Computed values

* Gd4N2Se3 in C2/m: r²SCAN ρ 6.99 g/cm3, formation energy with respect to competing phases -30 meV atom⁻¹, energy of cohesion 5.74 eV/atom
* zincblende MgO: TASK TASK-calculated energy separation between the lowest direct gap and the fundamental gap 0.00 eV
* HgCdTe2 in P-4m2, temperature: 300: Boltzmann equation in r²SCAN+rVV10 isotropic average of the lattice thermal conductivity tensor at 300 K (Boltzmann transport, r2SCAN meta-GGA) 0.88 W/(m·K), 300 K lattice thermal conductivity (LTC) in the lowest-κ direction from r2SCAN Boltzmann transport calculations 0.79 W/(m·K), κL,max/κL,min at 300 K (r2SCAN, BTE) 1.17, average relative linewidth ⟨Γ/ω⟩ at 300 K from the r2SCAN phonon Boltzmann equation 5.59 %, off-diagonal fraction κOD/κL at 300 K (BTE, r2SCAN) 8.30 %
* D022 WNi3: r²SCAN E_f -0.04 eV/atom
* BaAg5 in P6/mmm: r²SCAN+rVV10 incompressibility 69 GPa
* InAlSb2 in P-4m2, (100) surface: HSE06, as a correction to r²SCAN+rVV10 ionization energy I from DFT-HSE06 4.95 eV, E_vac − E_CBM (HSE06, most stable face) 3.57 eV
* tetragonal FeTiTaO6 in P42nm: r²SCAN+U maximum on-site magnetic moment 4.02 μ_B, saturation magnetization 0.00 T, E(lowest non-FM order) − E(FM) -7 meV per magnetic atom
* corundum-type Ga2O3, (10-11) slab: r²SCAN+U surface energy γ 1.62 J/m2